{"formula": "trigonal Al10WNb", "sg": "P312, No. 149", "xc": "PBEsol", "electronic density of states near the Fermi level (within about 0.4 eV) [states/eV per atom]": 0.403, "Voigt–Reuss–Hill shear modulus [GPa]": 89.98, "E_VRH [GPa]": 216.8, "C11 [GPa]": 228.9, "C12 [GPa]": 64.49, "C13 [GPa]": 63.28}